Calculated properties

formula, symmetry, system, functional, remark, result
alpha-quartz SiO2, P3221, "Ga on Si's site next to interstitial K, charge +1, spin 1/2, about C1 symmetry, nucleus: K with 8 O at 2.42 to 3.07 Å, part of the defect, 3.27 Å from the atom with the most spin", DD-PBE0 on HSE06 geometries, "HSE06, which gave the structure, may spread the hole too far", quadrupole coupling eQVzz/h of ³⁹K -5.55 MHz; net spin on the atom (in its Voronoi cell) -0.001 electrons
unpassivated monoclinic HfO2(-111) surface, -, "reaction Ta(NMe2)5 → Ta(NMe2)4* + NMe2* (dissociative adsorption), 1.31 nm² simulation cell", r²SCAN+rVV10, -, Ta-O distance at the transition state (a bond that the reaction forms) 2.24 Å; N-Hf distance at the transition state (a bond that the reaction forms) 3.14 Å; Ta-N distance at the transition state (a bond that the reaction breaks) 2.19 Å; lower bound on the transition state's imaginary frequency 44 cm-1